According to DFT (PBEsol), the Si vacancy in β-trisilicon tetranitride in P63/m (in the q = -4 charge state) (remark: its small supercell probably lowers the symmetry; a lower structure may have been missed; this charge state may not be the stable one) has a distance from the vacancy to the nearest N atom of 1.83 angstrom, a distance of the 2nd closest N atom from the vacancy site of 1.86 angstrom and a distance from the vacancy site to the 3rd–4th closest N atoms of 1.92 angstrom.
At the DFT (PBEsol) level, a vacancy on Ga's site in wurtzite GaN in P63mc (charge -3) (remark: a lower structure may have been missed; this charge state may not be the stable one) shows a distance of the 3 nearest-neighbour N atoms from the vacant lattice site of 2.07 angstrom and a vacancy–N distance (4th nearest N atom) of 2.13 angstrom.